orthorhombic TaWV2P4 (No. 42) by PET-OMat-S (machine-learned potential) → G_VRH 128.4 GPa, E_VRH 313.4 GPa, isotropic Poisson ratio (VRH) 0.220, isotropic aggregate VP 6.456 km s⁻¹, transverse elastic wave velocity in the polycrystal 3.868 km s⁻¹, Debye temperature from elastic constants 525.2 K
trigonal ordered Hg0.25Zn0.75Te (No. 156) by PET-OMAD-S (machine-learned potential) → G_VRH 18.57 GPa, E_VRH 49.07 GPa, second-order elastic constant C11 69.80 GPa, second-order elastic constant C12 36.34 GPa, second-order elastic constant C13 27.09 GPa, second-order elastic constant C33 91.35 GPa
trigonal CdBeZn2S4 (No. 156) by PET-OMat-S (machine-learned potential) → G_VRH 27.74 GPa, E_VRH 73.10 GPa, second-order elastic constant C11 99.50 GPa, second-order elastic constant C12 47.86 GPa, second-order elastic constant C13 41.18 GPa, second-order elastic constant C33 147.1 GPa
AlGaP2Te6Se2 (P1) by PET-OMat-S (machine-learned potential) → G_VRH 8.90 GPa, E_VRH 21.68 GPa, highest Gamma-point phonon wavenumber of the calculated cell 381.7 1/cm, alloy formation enthalpy from the P1 parent compounds AlPTe3Se and GaPTe3Se 0.151 meV per atom, isotropic Poisson ratio (VRH) 0.217, isotropic aggregate VP 2.324 km s⁻¹